With HSE06 on r2SCAN geometries, we obtain for the recoil ejection of H2O from the surface of hydroxylated monoclinic HfO2(-111), with 2.3 terminal OH, 2.3 bridging OH and 2.3 H2O per nm² (kick along the outward normal to the group H2O as a whole, which has 1 O-Hf bond to the surface and whose O lies 0.25 Å below the highest atom, 1.31 nm² cell at 0 K) (remark: not checked against measurements) a frozen-geometry removal energy E_rem of neutral H2O of 1.51 eV. Calculations on CHOH* → HCO* + H* on the Si/Ti-terminated C54-TiSi2(131) surface (lattice parameters a < b < c) with r2SCAN+rVV10//rev-vdW-DF2 (remark: the same calculation in rev-vdW-DF2 missed its lab check) yield a reaction barrier measured from the adsorbed reactant of 0.60 eV. With DFT-r2SCAN, we obtain for V at the fcc Cu Σ5 (310)[001] symmetric tilt GB (substituted for the most compressed Cu atom, one solute atom per 0.81 nm² of grain boundary) (remark: this method missed its lab check) an impurity segregation energy with respect to the substitutional position in bulk Cu (negative = attractive) of 0.37 eV. With DD-r2SCAN + one-dimensional multiphonon theory with HSE06 coupling, we obtain for Hf on Mg's site in MgO in Fm-3m (net spin 0 μB at charge +2 and 1 μB at charge +1) (remark: the carrier changes its orbital on the way; from an extrapolated curve; other routes probably dominate; such values missed their lab check badly, and real capture can be far faster) an electron-capture cross section of the +2 charge state at room temperature, direct multiphonon process of 3.8e-17 cm².